Calculated properties

Crystal, Symmetry, Theory, Remark, Enthalpy of formation [eV atom⁻¹]
GaAlCu₂Se₂Te₂, C2, HSE06, -, -0.57
Ta₄CP, C2/m, SevenNet-0 (machine-learned potential), doubtful: it relaxed to a cell whose proportions differ from the given one's by over 8%, -0.48
La4Hg3Ga, R-3m, r²SCAN+SOC, -, -0.64
ZnAu₂LaGe₂, P3̄m1, r2SCAN, -, -0.48
InRh₄TiMg₂, P4/mmm, PBEsol, -, -0.65
AuNaBaF₆, C2, r²SCAN+D3(BJ), -, -2.51
Pd₃NiNb₄Ta₄, I4mm, MACE-MPA-0 (machine-learned potential), -, -0.24
TlMgRhI6, P312, r2SCAN, -, -0.85